Compound, Symmetry, System, Method, Remark, Result, observed
AlBN2, -, nanosheet, revPBE, -, E_vac − E_VBM 5.50 eV, -
ZnCd3Te4, P-43m, -, DFT-LDA, -, ΘD (elastic) 179.6 K, -
TiSnSe4, P3m1, "arsenic-for-selenium substitution (site 3 of 4), 1 out of 16", r2SCAN+D3(BJ), -, theoretical electronic gap between occupied and empty levels 0.000 eV, -
ScInN2, I41/amd, -, revTPSS, doubtful: it includes the strain energy of another functional's geometry, heat of formation -0.85 eV atom⁻¹, -
In2Sc4AlN7, Imm2, -, PET-OMat-S (machine-learned potential), -, heat of formation -1.15 eV atom⁻¹, -
HfMoN2(11-20) slab, P-6m2, 6.0 Å slab, r2SCAN meta-GGA, -, density of states within about 0.2 eV of the Fermi energy 0.842 states/eV per atom, -
metallic silver (Ag), -, "film with its surfaces parallel to the (001) planes, about 10 Å thick, with gold in place of the outermost silver", GGA-PBE, -, nearest-neighbor distance averaged over all atoms 2.917 angstrom; thickness t measured between outermost atomic centres 8.260 angstrom; separation between a replacement atom and the closest atom in the rest of the thin film 2.913 angstrom, -
Bi3SbSe3Te3, -, sheet, RPBE, doubtful, E_vac − E_VBM 5.29 eV, -
1T-HfS2, P-3m1, "sheet, 1 layer", HSE06 hybrid DFT, -, electron affinity χ 4.94 eV, -
zirconium disulphide (ZrS2), P21/c, "(010) face, 12.7 Å slab", GGA-PBE, -, electron affinity χ 3.35 eV, -
In2NAs(11-20) slab, P3m1, 5.9 Å slab, PET-OMAD-S (machine-learned potential), -, surface energy per unit area 0.47 J/m2, -
Sn2GeSe6, C2/m, "neutral Se vacancy (next to 1 Ge and 2 Sn), 27-atom cell, from the pure elements", PBE+D3(BJ), -, defect formation energy 0.99 eV, -
Na3ClI2, P-3m1, "neutral chlorine vacancy defect, 24-atom supercell, referenced to the pure elements", SevenNet-l3i5 (machine-learned potential), -, defect formation energy 2.83 eV, -
scandium trichloride (ScCl3), R-3, "nanosheet, thickness 1 layer", DFT-LDA, doubtful, hole effective mass (harmonic mean over directions) 0.815 m0, -
Mg3ZnO4, P-6m2, "neutral zinc antisite on the magnesium site (site 1 of 2), 32-atom supercell, referenced to the pure elements", DFT-LDA, doubtful: it includes the strain energy of another functional's geometry, defect formation energy 2.49 eV, -
Ti4CN3, P4/mmm, -, GGA-PBE, -, heat of formation -1.55 eV atom⁻¹, -
HfVTe4, P2/m, -, HSEsol, -, theoretical VBM–CBM gap 0.00 eV, -
Hf2TaGe4Si2, C222, -, rev-vdW-DF2, -, theoretical VBM–CBM gap 0.00 eV, -
WMoTe4, P-6m2, "neutral lithium interstitial, 24-atom supercell", rev-vdW-DF2, -, theoretical largest gap near EF 0.606 eV; theoretical electronic gap between occupied and empty levels 0.000 eV, -
Ge5Si3, Pmm2, "neutral Ge vacancy (next to 1 Ge and 3 Si), 32-atom cell, Si-rich", r2SCAN meta-GGA, -, defect formation energy 3.89 eV, -
Ti2CTe2, I4/mmm, "antimony-for-tellurium substitution, 1 out of 10", rVV10, -, density of states within about 0.4 eV of the Fermi energy 0.731 states/eV per atom, -
HfGeSi4N8, I-4, -, mBJ, doubtful, hole effective mass (harmonic mean over directions) 2.132 m0, -
Si3C(11-20) slab, R3m, 16.5 Å slab, r2SCAN meta-GGA, -, work function 4.76 eV, -
CdZnO2(11-20) slab, R3m, 8.4 Å slab, GGA-PBEsol, -, E_vac − E_VBM 5.72 eV, -
WTi5C6, P-1, -, DFT-LDA, -, lattice constant a 3.017 angstrom; b-axis lattice constant 6.043 angstrom; c lattice constant 6.735 angstrom, -
SnSiC2(11-20) slab, P3m1, 6.7 Å slab, PBE+D3(BJ), -, electron affinity χ 4.20 eV, -
silicon(IV) oxide (SiO2), -, "film with its surfaces parallel to the (001) planes, around 7 Å in thickness", PBE+D3, -, E_vac − E_VBM 8.08 eV, -
SrPbTi2O6, Pmm2, "neutral oxygen self-interstitial, 30-atom supercell", HSE06 hybrid DFT, "doubtful: the step to a band edge, which was taken from another method's bands, may not hold here", theoretical largest gap near EF 3.674 eV; theoretical electronic gap between occupied and empty levels 3.674 eV, Pb0.5Sr0.5TiO3 (alloy): optical gap = 3.55 eV (film)
HfSSe, C2/m, "nanosheet, 2 layers thick", PBE+D3(BJ), -, hole effective mass (harmonic mean over directions) 0.180 m0, -
thorium digermanide (ThGe2), I41/amd, -, r2SCAN+SOC, doubtful: it includes the strain energy of another functional's geometry, heat of formation -0.55 eV atom⁻¹, -
In3GaTe2Se2, C2, -, r2SCAN meta-GGA, -, average volume per atom 30.6 Å3/atom, -
CoNiGeSi3, -, "(11-20) film, about 8 Å thick, with Pt for the outermost Co", GGA-PBEsol, -, density of states within about 0.2 eV of the Fermi energy 0.196 states/eV per atom, -